Q: What does DFT-PBEsol give for AgBS2 (space group C2/m)?
A: The heat of formation is -0.2 eV atom⁻¹.

Task: estimate the DFT-HSE06 result for InPtAl5 (space group P4/mmm) (remark: doubtful: it includes the strain energy of another functional's geometry).
Answer: heat of formation -0.3 eV atom⁻¹

Task: estimate the WC result for PbCdSn2Te4 (space group #10) (remark: doubtful: it includes the strain energy of another functional's geometry).
Answer: heat of formation -0.3 eV atom⁻¹

Q: What does PET-OMat-S (machine-learned potential) give for Y2Sc2AlN5 (space group #71)?
A: The heat of formation is -1.6 eV atom⁻¹.

Task: estimate the PET-OMat-S (machine-learned potential) result for Ir6Cd3AlGa2 (space group #65).
Answer: heat of formation -0.2 eV atom⁻¹

Task: estimate the WC result for BaPdGa (space group P-6m2).
Answer: heat of formation -0.6 eV atom⁻¹

Q: What does optB86b-vdW give for tetracobalt nitride (space group #221)?
A: The heat of formation is 0.0 eV atom⁻¹.

Q: What does rVV10 give for Sn2CuO2Cl2 (space group C2/m)?
A: The heat of formation is -1.2 eV atom⁻¹.

Q: What does DFT-PBEsol give for CaCu2In (space group #123)?
A: The heat of formation is 0.0 eV atom⁻¹.

Task: estimate the DFT-r2SCAN result for Sn3Se2Te (space group P21/m).
Answer: heat of formation -0.4 eV atom⁻¹

Task: estimate the DFT-HSE06 result for TaHfWMo (space group F-43m) (remark: doubtful: it includes the strain energy of another functional's geometry).
Answer: heat of formation 0.0 eV atom⁻¹

Task: estimate the DFT-r2SCAN result for HgZnSe2 (space group #186).
Answer: heat of formation -0.5 eV atom⁻¹

Task: estimate the DFT-HSE06 result for InGa3AlAs5 (space group #160).
Answer: heat of formation -0.5 eV atom⁻¹

Task: estimate the DFT-r2SCAN result for NaCuHgSnSe4 (space group #82).
Answer: heat of formation -0.5 eV atom⁻¹

Task: estimate the DFT-HSE06 result for SrVZnF6 (space group #149).
Answer: heat of formation -3.3 eV atom⁻¹

Task: estimate the PET-MAD-S 1.6 (machine-learned potential) result for NbSiBi (space group #129).
Answer: heat of formation -0.2 eV atom⁻¹